Calculated properties

At the r2SCAN+rVV10 level, Cd2Re2O7 (space group Fd-3m) (remark: in its own antiferromagnetic order) shows a net spin moment of 0.00 μB/atom.
At the revTPSS level, BaIrO3 (space group Pm-3m) shows a net spin moment of 0.00 μB/atom. In experiments on BaIrO3 (9R, C2/m), the saturation moment per atom is 0.006 μB (single crystal, weak ferromagnetism, approximate, below Tc).
According to MS2, monoclinic FePb4S14Sb6 (space group P21/c) has a net spin moment of 0.00 μB/atom.
According to r2SCANh, C15 ZrFe2 (space group Fd-3m) has a net spin moment of 1.30 μB/atom. Experiment gives ZrFe2 (Fd-3m) a saturation moment per atom of 1.04 μB (cubic Laves, polycrystal, 4.2 K, saturation magnetization).
At the r2SCAN+D3 level, A15 trichromium silicide (remark: in its own antiferromagnetic order) shows a net spin moment of 0.00 μB/atom.
At the optB86b-vdW level, GdAl2 (space group Fd-3m) shows a net spin moment of 2.45 μB/atom. As measured, it has a saturation moment per atom of 2.3 μB (MgCu2 type (C15), 0 K).
At the MS2 level, cubic Cs2F6KMn shows a net spin moment of 0.40 μB/atom.
According to r2SCAN, C15 HfZn2 (space group Fd-3m) has a net spin moment of 0.36 μB/atom.
According to BEEF-vdW, C15 Mo2Zr (space group Fd-3m) has a net spin moment of 0.00 μB/atom.
At the r2SCANh level, green phase BaCuDy2O5 (remark: in its own antiferromagnetic order; 4f moments left out) shows a net spin moment of 0.00 μB/atom.
According to revPBE+D3, rock-salt manganese monoxide (remark: D3 may have made this false; in its own antiferromagnetic order) has a net spin moment of 0.00 μB/atom.
At the vdW-DF2 level, pseudo-hollandite Cr5Se8Tl shows a net spin moment of 1.07 μB/atom.